Computed values

Formula  Space group  Case  Theory  Remark  Result
Mo(110) (clean surface)  -  Si atom (bonded to O and 3 C) of intact adsorbed SiMe3(OEt), adsorption density 0.89 nm⁻²  r2SCAN on r2SCAN+rVV10 geometries  -  Bader charge of Si (ground state) 2.88 e
low-density a-InGaZnO₄ model with ρ = 4.75 g·cm⁻³  -  O atom (bonded to 1 Ga and 2 Zn; 2.88 Å from the defect) at interstitial H (charge -1; as a hydroxyl; nearest metals Ga at 2.4 Å, Ga at 2.5 Å, Zn at 2.5 Å, Zn at 3.2 Å and In at 3.4 Å)  r2SCAN meta-GGA  such values missed their lab check; a learned potential made the glass; metals trap two of the electrons, and in HSE06 such forms are almost never as stable as charge +1; includes a lasting rearrangement of the glass  quadrupole coupling C_Q of ¹⁷O 5.14 MHz; field-gradient asymmetry η 0.66
Si₀.₅Ge₀.₅(100)(2×1) with one Cl per dimer atom  -  etch step (*Ge)(*GeCl)(*Si)SiCl + Cl2(g) → (*GeCl)(*Si)SiCl2 + *GeCl (Cl2 breaking the Si-Ge back bond), cell area 1.22 nm²  HSE06-D3(BJ)//r2SCAN+rVV10  not checked against measurements; one random arrangement of the alloy  adsorption energy before reaction (negative if bound) -0.21 eV; reaction energy (from the separated reactants to the product) -1.41 eV
alpha-Al₂O₃  -  nearest-neighbor C_Al–Oᵢ pair, charge -1, C1 symmetry, local vibrational mode: the 3rd highest of 3  r2SCAN meta-GGA  its lab check passed, but had no case like this  harmonic wavenumber 947 cm-1; harmonic wavenumber (¹³C in place of ¹²C at the defect's C) 939 cm-1; harmonic wavenumber (¹⁸O in place of ¹⁶O at the defect's O) 938 cm-1
the reaction SiH2Cl2* → SiHCl2* + H* on Ru/Si-terminated CsCl-type RuSi(110)  -  -  rev-vdW-DF2  this method missed its lab check; it probably has a faster way to split  activation barrier from the adsorbed reactant 0.29 eV; energy of the transition state relative to the gas-phase reactant -1.40 eV
aqueous half-reaction [Ir(NH3)5(H2O)]⁴⁺ + e⁻ ⇌ [Ir(NH3)5(H2O)]³⁺  -  -  r2SCAN-D4/SMD//B3LYP-D4 with no outer waters and a literature proton hydration energy  the same calculation in ωB97M-V/SMD missed its lab check; the method's mean absolute error on like measurements is 0.26 V  standard reduction potential vs SHE 2.56 V
the reaction CC(O)O* → CO2* + C* on Ru(0001)  -  -  optB88-vdW//rev-vdW-DF2  the same calculation in rev-vdW-DF2 missed its lab check  activation barrier from the adsorbed reactant 0.45 eV
a-In-Zn-O (cation ratio In:Zn = 1:3)  -  O atom (bonded to 2 In and 2 Zn; 2.95 Å from the defect) at interstitial H (charge -1; as a hydroxyl; nearest metals Zn at 2.2 Å, In at 2.4 Å, Zn at 2.5 Å, In at 2.6 Å and Zn at 2.6 Å)  r2SCAN meta-GGA  not checked against measurements; a learned potential made the glass; it may ionize in a larger cell; metals trap two of the electrons, and in HSE06 such forms are almost never as stable as charge +1; includes a lasting rearrangement of the glass; without the cell's charged background, about 0.2 eV higher per unit of positive charge; with the core hole its sign may differ  initial-state O 1s binding-energy shift (relative to its element's mean in the defect-free film) 0.02 eV; initial-state O 1s binding-energy shift (relative to the same atom without the defect) 0.31 eV
F⁻-mediated splitting of Ge(OH)₂F-OGe(OH)₃ (GeO₂ model cluster) at its Ge–O bond under aqueous conditions  -  associative attack at 1 molar etchant, with 3 more water molecules included explicitly  PBE0-D3(BJ)/SMD//B3LYP-D4  this method missed its lab check  Gibbs energy of the third intermediate relative to the separated reactants (adduct, 25 °C) 10.6 kJ/mol; Gibbs energy of the fourth transition state relative to the separated reactants (Ge-O breaks, 25 °C) 10.3 kJ/mol; Gibbs energy of the product complex relative to the separated reactants (25 °C) -22.3 kJ/mol
the gas-phase dissociative electron attachment e⁻ + AlMe(SH) → Al(SH)⁻ + CH3  -  -  r2SCAN-D4//ωB97X-D3(BJ)  not checked against measurements  thermochemical threshold energy at 0 K 1.34 eV
amorphous Si₂N₂O substrate exposing 1.7 NH₂, 3.4 OH and 3.4 NH sites per square nanometer  -  reaction O-H* + Ru(tmm)(CO)3 → O-Ru(CO)3(tmm·H)* (Ru(tmm)(CO)3 = tricarbonyl(trimethylenemethane)ruthenium) at a full inhibitor layer of (dimethylamino)trimethylsilane (bound by SiMe3(NMe2) + H* → SiC3H9* + C2H7N; 2.5 per nm²), lateral cell area 1.18 nm², under 10 Pa of gas  transition-state theory on rev-vdW-DF2//r2SCAN+rVV10  not checked against measurements; from a constrained structure, not a true saddle; its edge-sharing tetrahedra may be unusually reactive; one patch of a glass that a learned potential made; the final products' energy is unknown; the slab has a lower form; with estimated vibrations  log10 of the net rate per site in s⁻¹, ignoring competing reactions (150 °C) -44.0; log10 of the net rate per site in s⁻¹, ignoring competing reactions (250 °C) -35.7; log10 of the net rate per site in s⁻¹, ignoring competing reactions (350 °C) -30.1
t-ZrO₂ (110) slab in vacuum (P42/nmc, 6 cation layers)  -  top and bottom surfaces each with 1 O swapped for as many NH per 26 Å², Miller indices of the 3.6 × 3.6 × 5.2 Å cell  PBEsol on r2SCAN+rVV10 geometries  not checked against measurements; it may have no barrier to the lower form; only metastable  surface energy (mean of both faces, relative to the crystal and free NH3 and H2O at 0 K) 2.4 J/m2; energy relative to the bulk monoclinic (P21/c) phase and free NH3 and H2O at 0 K 734.9 meV per cation; energy change from the bare film (per O replaced by NH, taking up NH3 and giving off H2O, negative if favorable) 0.924 eV
Zr₂Al  I4/mcm, No. 140  r2SCAN lattice parameters and atomic positions  r2SCAN + Boltzmann transport with a constant mean free path  this method missed its lab check; the bands' parts of the mean Hall coefficient nearly cancel, so unequal scattering could change even its sign  apparent carrier density from the size of the mean Hall coefficient at 295 K 4.33 ×10²² cm⁻³; Hall mobility at 295 K per nm of mean free path 1.12 cm²/(V s)
amorphous In2O3  -  In atom (bonded to 5 O; 2.92 Å from the defect) at an O vacancy holding one H (charge -1; as H on metal; the missing O was bonded to 3 In; nearest metals In at 1.8 Å, In at 1.9 Å, In at 2.2 Å, In at 3.5 Å and In at 3.5 Å)  LAK on r2SCAN geometries  such values missed their lab check, which had only other elements; a learned potential made the glass; it may ionize in a larger cell; metals trap two of the electrons, and in HSE06 such forms are almost never as stable as charge +1  quadrupole coupling C_Q of ¹¹⁵In -240 MHz
polar o-Hf₀.₅Zr₀.₅O₂ with 6.25% of the cations replaced by Ni and 3.12% of the O sites left vacant as compensation  -  fully relaxed Hf₁₅Zr₁₅Ni₂O₆₂ supercell, one special quasi-random structure  r2SCAN+rVV10  not checked against measurements  Hill bulk modulus 211 GPa; Hill shear modulus 98 GPa
β-Si₃N₄  -  nearest-neighbor B_Si–C_Si pair, charge +1, spin 1, about Cs symmetry, nucleus: Si with 4 N at 1.73 to 1.75 Å, 3.15 Å from the atom with the most spin, mean of 2 alike  DD-PBE0 on HSE06 geometries  -  net spin on the atom (in its Voronoi cell) 0.001 electrons